r2SCAN+rVV10 run on a-SiO2 surface at a coverage of 4.1 OH/nm², band of the symmetric Si-C stretch of CH3 bonded to Si (mixed with the motion of the slab's own bonds; symmetric Si-O stretch of O bonded to two Si; one mode per cell) at the reacting site after the step O-H* + SiMe3(NMe2) → O-SiMe2(NMe2)* + CH4, slab model with a cell area of 1.5 nm² (remark: not checked against measurements; one small patch, and a learned potential made the glass; noisy force constants; the product may have lower forms; less sure, as it couples to atoms that were held) finished: IR intensity per cell from the dynamic dipole normal to the surface = 8.6 km/mol